trigonal Zr2CoCuSn2 in #156; r2SCAN+rVV10; ρ: 8.13 g cm⁻³; energy relative to competing phases: -11 meV/atom; atomization energy per atom: 5.16 eV atom⁻¹; DOS(EF): 0.08 per eV per atom
InSi2Sb in I-42d; r2SCAN+rVV10; ρ: 4.48 g cm⁻³; atomization energy per atom: 3.55 eV atom⁻¹
orthorhombic Ca4Zr3V8TcO32 in #42; HSEsol; ρ: 4.12 g cm⁻³; energy relative to competing phases: 45 meV/atom
trigonal Y3C2 in #164; vdW-DF3-opt2; ρ: 4.72 g cm⁻³; energy relative to competing phases: 11 meV/atom; DOS(EF): 0.45 per eV per atom
BaVTeO6 in P-31c; r2SCAN+U; ρ: 5.09 g cm⁻³; energy relative to competing phases: 27 meV/atom
rhombohedral CoNiSi4 in #166; r2SCAN meta-GGA; ρ: 5.04 g cm⁻³; energy relative to competing phases: -10 meV/atom; atomization energy per atom: 5.09 eV atom⁻¹; DOS(EF): 0.17 per eV per atom
YNi2Ga5 in Immm; GGA-PBEsol; ρ: 7.32 g cm⁻³; energy relative to competing phases: 43 meV/atom; DOS(EF): 0.30 per eV per atom
defect chalcopyrite HgGa2Se4; r2SCAN+rVV10; ρ: 6.10 g cm⁻³; energy relative to competing phases: -28 meV/atom; atomization energy per atom: 3.11 eV atom⁻¹ [experiment: density = 6.1 g/cm³ (tetragonal)]
Ba24Sr11ZrO36 in Pmmm; r2SCAN meta-GGA; ρ: 5.79 g cm⁻³; energy relative to competing phases: 41 meV/atom; atomization energy per atom: 5.26 eV atom⁻¹; DOS(EF): 0.13 per eV per atom
orthorhombic NaGaTiO4 in #59; r2SCAN+U; ρ: 3.98 g cm⁻³; energy relative to competing phases: 65 meV/atom
Cu16Cd8HfSn7Te32 in I-42m; r2SCAN+rVV10; ρ: 6.09 g cm⁻³; energy relative to competing phases: 32 meV/atom; atomization energy per atom: 3.17 eV atom⁻¹
monoclinic Cu11In9 in #10; r2SCAN meta-GGA; ρ: 8.65 g cm⁻³; energy relative to competing phases: 9 meV/atom; atomization energy per atom: 3.27 eV atom⁻¹; DOS(EF): 0.22 per eV per atom [experiment: Cu11In9 (CuAl type, C2/m): density = 8.61 g/cm³ (single crystal, X-ray density, X-ray diffraction)]
tetragonal Gd4SiS3 in #139; r2SCAN meta-GGA; ρ: 6.83 g cm⁻³; energy relative to competing phases: -17 meV/atom; atomization energy per atom: 5.66 eV atom⁻¹; DOS(EF): 0.37 per eV per atom
cubic Nb6AuSb in #200; r2SCAN meta-GGA; ρ: 10.04 g cm⁻³; energy relative to competing phases: 59 meV/atom; atomization energy per atom: 5.73 eV atom⁻¹; DOS(EF): 1.57 per eV per atom
tetragonal YCuAsO in #129; HSE06 hybrid DFT; ρ: 6.12 g cm⁻³; energy relative to competing phases: 69 meV/atom
Hf2CoP in P21/m; GGA-PBEsol; ρ: 11.82 g cm⁻³; energy relative to competing phases: -13 meV/atom; DOS(EF): 0.69 per eV per atom